## tetragonal GeSc2SiV2 in P4mm, #99, -2% [100] uniaxial strain
DFT-PBE results
density of states within about 0.2 eV of the Fermi level: 0.903 states/eV per atom
spin polarisation near the Fermi level: 3.98 %
largest spin moment on one atom: 0.158 μB
energy relative to the unstrained cell: -0.187 meV/atom
uniaxial stress, positive in tension: 0.381 GPa

## tetragonal InLi2Sb in P4/mmm, #123
DFT (LDA) results
density of states within about 0.2 eV of the Fermi level: 0.290 states/eV per atom
mean Fermi velocity: 10.27 10⁵ m/s

## tetragonal Ag2Al3Ni in P4/mmm, #123, +0.75% biaxial strain parallel to (001)
RPBE results
density of states within about 0.2 eV of the Fermi level: 0.261 states/eV per atom

## body-centered tetragonal Sn in I4/mmm, #139
DFT-PBEsol results
density of states within about 0.2 eV of the Fermi level: 0.514 states/eV per atom
mean Fermi velocity: 15.49 10⁵ m/s
elastic constant C11: 66.36 GPa
elastic constant C12: 49.91 GPa
elastic constant C13: 54.08 GPa
elastic constant C33: 50.05 GPa

## cubic Ge3V in Pm-3n, #223, +2.4% [111] uniaxial strain
DFT-PBEsol results
density of states within about 0.2 eV of the Fermi level: 0.577 states/eV per atom
spin polarisation near the Fermi level: -35.16 %
largest spin moment on one atom: 1.367 μB
energy relative to the unstrained cell: -0.342 meV/atom
uniaxial stress, positive in tension: -0.370 GPa

## TaVCo4 in F-43m, -3.6% uniaxial strain along [001]
DFT-PBEsol results
density of states within about 0.2 eV of the Fermi level: 1.724 states/eV per atom
spin polarisation near the Fermi level: -2.13 %
largest spin moment on one atom: 0.096 μB
uniaxial stress, positive in tension: -10.81 GPa

## monoclinic C2Si3 in Cm, #8
DFT-PBEsol results
density of states within about 0.2 eV of the Fermi level: 0.132 states/eV per atom

## AlBiFe2O6 in C2/m
DFT-PBEsol results
remark: not the ground state
density of states within about 0.2 eV of the Fermi level: 0.353 states/eV per atom
spin polarisation near the Fermi level: 23.14 %
largest spin moment on one atom: 1.712 μB

## D023 Al3Ti
optB88-vdW results
density of states within about 0.2 eV of the Fermi level: 0.337 states/eV per atom

## orthorhombic GeNiPtSi in Pmn21, #31
DFT (r2SCAN) results
density of states within about 0.2 eV of the Fermi level: 0.298 states/eV per atom

## cubic NbO3Sr, +1.6% [111] uniaxial strain
DFT-PBEsol results
remark: doubtful
density of states within about 0.2 eV of the Fermi level: 0.238 states/eV per atom

## tetragonal CoCu2Ni in P4mm, #99, -1.2% biaxial strain parallel to (001)
DFT-PBEsol results
density of states within about 0.2 eV of the Fermi level: 0.711 states/eV per atom
mean Fermi velocity: 3.512 10⁵ m/s
spin polarisation near the Fermi level: -48.97 %
largest spin moment on one atom: 1.552 μB

## hexagonal GaGeLi in P63mc, #186, -1% biaxial strain parallel to (0001)
AM05 results
remark: doubtful
density of states within about 0.2 eV of the Fermi level: 0.061 states/eV per atom

## orthorhombic CuH4Zn in Cmmm, #65
RPBE results
density of states within about 0.2 eV of the Fermi level: 0.189 states/eV per atom

## Pt2NBr in P-4m2, on the lattice of Pt2NI
RPBE results
remark: doubtful
density of states within about 0.2 eV of the Fermi level: 0.420 states/eV per atom

## cubic Au4Ni in Im-3m, #229
AM05 results
density of states within about 0.2 eV of the Fermi level: 0.694 states/eV per atom